Computed values

With PBEsol+SOC, we obtain for NpCl3 [P63/m] a net magnetization of 0.92 μB/atom.